First-principles data

## monoclinic ordered NbAs1.5P0.5 (010) surface (Cm, no. 8), 5.0 Å film
rev-vdW-DF2 results
remark: doubtful: it includes the strain energy of another functional's geometry
surface formation energy: 1.85 J/m²

## SbSBr (Pnma), As substituting for S, 1 in 8
PET-OMat-S (machine-learned potential) results
remark: doubtful: it includes the strain energy of another functional's geometry
ΔE_sub: 1.32 eV

## monoclinic ScB2N3 (100) surface (C2/m, no. 12), 10.6 Å film
GGA-PBE results
surface formation energy: 0.25 J/m²

## GeSiO4 (Pmn21), (100) surface, 4.2 Å film
HSE06@PBE results
E_vac − E_VBM: 8.56 eV

## monoclinic ordered Hf0.5Ti0.5Se2 (010) surface (Pc, no. 7), 19.4 Å film
HSEsol results
E_vac − E_VBM: 6.17 eV

## MgTe (P6422), (10-10) surface, 6.5 Å film
MS2 results
remark: doubtful: it includes the strain energy of another functional's geometry
surface formation energy: 0.40 J/m²

## cubic Bi3Sb (Fm-3m, no. 225)
PBE+D3 results
remark: doubtful
density of states within about 0.4 eV of the Fermi energy: 0.610 states/eV per atom

## GeSi7 (Cmm2)
DFT-LDA results
remark: doubtful: it includes the strain energy of another functional's geometry
heat of formation: 0.12 eV per atom

## orthorhombic ordered NiGe0.5Si0.5 (110) surface (Pmm2, no. 25), 6.9 Å film
PW91 results
density of states within about 0.2 eV of the Fermi energy: 0.370 states/eV per atom

## 2H-TaS2 (P63/mmc), sheet, 4 layers
PBE+D3(BJ) results
mean nearest-neighbour distance: 2.468 Å
thickness between the outermost atoms: 21.22 Å
mean interlayer spacing ⟨d⟩: 6.027 Å

## monoclinic CdNiCl4 (C2/m, no. 12), 2D sheet, 2 layers
DFT-LDA results
net spin moment: 0.33 μB per atom

## trigonal In3P2As (P3m1, no. 156)
GGA-PBEsol results
heat of formation: -0.20 eV per atom

## monoclinic Fe2Co5 (100) surface (C2/m, no. 12), 4.1 Å film
GGA-PBE results
workfunction: 4.46 eV

## orthorhombic PtPdGeSi (010) surface (Pmc2_1, no. 26), 6.2 Å film
GGA-PBE results
mean nearest-neighbour distance: 2.396 Å
slab thickness between the outermost nuclei: 4.792 Å
shortest interatomic distance d_min: 2.327 Å

## orthorhombic ScAlPb4Nb2O12 (Amm2, no. 38)
GGA-PBE results
remark: doubtful
effective mass of electrons: 0.96 m0

## layered LiNbO2 (11-20) surface, 4.3 Å film
GGA-PBEsol results
calculated VBM–CBM gap: 0.00 eV

## trigonal WTeMoO9 (P3m1, no. 156)
GGA-PBEsol results
remark: doubtful: the cell and its end members may not have kept one structure
mixing energy relative to W2MoO9 and Te2MoO9 in the P-3m1 structure: -25.46 meV/atom

## orthorhombic ordered Mg0.2Cd0.2Hg0.6S (100) surface (Imm2, no. 44), 8.3 Å film
PBE+D3 results
calculated VBM–CBM gap: 1.17 eV

## orthorhombic PbCdTe2 (Pmn2_1, no. 31)
PET-OMAD-S (machine-learned potential) results
remark: doubtful: it relaxed to a cell whose proportions differ from the given one's by over 8%
volume: 31.1 Å³ per atom

## rhombohedral Hf2Ti2CN3 (R-3m, no. 166)
GGA-PBEsol results
heat of formation: -1.71 eV per atom

## CsI, (001) surface slab, about 8 Å thick, with Rb for the outermost Cs
HSE03 results
calculated VBM–CBM gap: 4.56 eV

## tetragonal TiNbN2 (I4_1/amd, no. 141), neutral niobium-on-titanium antisite defect, 32-atom cell, from the pure elements
GGA-PBEsol results
defect formation energy: 1.52 eV

## monoclinic ordered Sn0.5Ge0.5Bi2Te4 (C2/m, no. 12), 2D sheet, 2 layers
DFT-LDA results
remark: doubtful
hole effective mass (harmonic mean over directions): 0.387 m0

## cubic ordered Na0.75Li0.25I (Pm-3m, no. 221)
GGA-PBEsol results
volume: 31.3 Å³ per atom

## rhombohedral Sn4As3 (R-3m, no. 166), neutral tin self-interstitial, 28-atom cell, Sn-rich
GGA-PBEsol results
remark: doubtful
defect formation energy: 1.74 eV

## orthorhombic Ti4CN (Cmmm, no. 65), tin at the titanium position (next to 2 C and 1 N), 1 in 16
GGA-PBEsol results
density of states within about 0.4 eV of the Fermi energy: 0.586 states/eV per atom

## orthorhombic BaPbS2O8 (Pmc2_1, no. 26), neutral lead-on-sulfur antisite defect (site 1 of 2), 24-atom cell, from the pure elements
optB86b-vdW results
remark: doubtful: it includes the strain energy of another functional's geometry
defect formation energy: 7.54 eV

## ZnSiN2 (R-3m), (11-20) surface, 7.1 Å film
GGA-PBE results
remark: doubtful: the cell's symmetry or starting geometry may have kept it from a lower structure
calculated VBM–CBM gap: 0.17 eV

## Nb3CN2 (Immm), (010) surface, 8.8 Å film
optB88-vdW results
remark: doubtful: it includes the strain energy of another functional's geometry
surface formation energy: 1.58 J/m²

## hexagonal PdNi (11-20) surface (P-6m2, no. 187), 6.6 Å film
GGA-PBEsol results
density of states within about 0.2 eV of the Fermi energy: 1.622 states/eV per atom
DOS spin polarization near EF: -72.73 %
largest single-site spin moment (m_max): 0.848 μ_B

## cubic SiC7 (P-43m, no. 215)
GGA-PBEsol results
calculated VBM–CBM gap: 2.51 eV

## tetragonal Ba2Te3 (110) surface (I4_1md, no. 109), 7.0 Å film
HSE06 hybrid DFT results
calculated minimum direct band gap: 1.380 eV